DFT results

Q: What does SCAN give for a slab model of the (11-20) surface of CaAl2Si2 (≈8 Å thick, Ca → Y substitution at the outermost Ca sites)?
A: The vacuum work function is 4.01 eV.

Task: estimate the PBE+D3(BJ) result for a nanosheet of ordered In0.5Ga0.5S (No. 186) (2-layer).
Answer: calculated bandgap 1.50 eV